Simulation summary

DFT (LDA) run on Sn2S3Se (Pm, monoclinic), sheet, 1 ML (remark: doubtful) finished: VBM depth below vacuum = 6.43 eV
DFT (LDA) run on Na3Bi, (10-10) film, about 9 Å thick, with Li for the outermost Na finished: VBM depth below vacuum = 3.25 eV